First-principles data

| Compound | Space group | expt. | Method | Remark | Formation energy [eV/atom] |
|---|---|---|---|---|---|
| SnS | I4/mmm | SnS (Pnma): formation enthalpy -100 kJ/mol, or -0.518 eV/atom (298 K) | mBEEF | - | -0.36 |
| Hf2OsAl3 | P63/mmc | - | optPBE-vdW | - | -0.58 |
| Bi2 Cs2 S1 Sc2 | No. 139 | - | DFT-HSE06 | doubtful: it includes the strain energy of another functional's geometry | -1.11 |
| Mn2 Nb1 Ti1 | No. 123 | - | DFT-PBEsol | - | -0.25 |
| Hf2Zr2RuRh3 | P1 | - | DFT-r2SCAN | - | -0.84 |
| B6 La1 Ni12 | No. 166 | - | DFT-PBEsol | - | -0.44 |
| Ge2 Si1 Sn2 | No. 8 | - | LAK | doubtful: it includes the strain energy of another functional's geometry | 0.13 |
| C4H5NO4S | No. 2 | - | r2SCAN+D3(BJ) | doubtful: it includes the strain energy of another functional's geometry | -0.55 |
| Ir6 Nb1 Ti1 | No. 187 | - | DFT-r2SCAN | - | -0.72 |
| Sr2SiS4 | P21/m | - | PET-OMat-S (machine-learned potential) | - | -1.58 |
| Cu1 Mo1 | No. 51 | - | DFT-HSE06 | doubtful: it includes the strain energy of another functional's geometry | 0.35 |
| UAg2 | Cmcm | - | rVV10 | doubtful: it includes the strain energy of another functional's geometry | 0.37 |
| Co1 Pd6 Ta1 | No. 187 | - | PET-OMat-S (machine-learned potential) | - | -0.23 |
| B1 Ca1 Pb2 Ru2 | No. 123 | - | PET-OMAD-S (machine-learned potential) | - | -0.07 |
| Bi1 Sb3 Se3 | No. 166 | - | rVV10 | - | -0.23 |
| Pt5 W1 | No. 189 | - | SCAN | doubtful: it includes the strain energy of another functional's geometry | -0.21 |
| MgPbSSe | R3m | - | DFT-PBEsol | - | -0.91 |
| Na2Zn2AsP | P-4m2 | - | MS1 | - | -0.26 |
| KRuO3 | P21/c | - | DFT (LDA) | doubtful: it includes the strain energy of another functional's geometry | -1.43 |
| Ag2 Cd1 Se4 Si1 | No. 31 | - | DFT (LDA) | doubtful: it includes the strain energy of another functional's geometry | -0.28 |
| N1 Ti1 | No. 221 | N1 Ti1 (face-centred cubic, Fm-3m): formation enthalpy -336.6 kJ/mol (298 K) | MACE-MPA-0 (machine-learned potential) | - | -0.89 |
| In5GaP3Sb3 | P3m1 | - | SCAN | doubtful: it includes the strain energy of another functional's geometry | -0.22 |
| Mo2 O8 V1 W1 | No. 10 | - | DFT-r2SCAN | - | -2.20 |
| C14 F8 S2 | No. 14 | - | r2SCAN+D3(BJ) | - | -0.61 |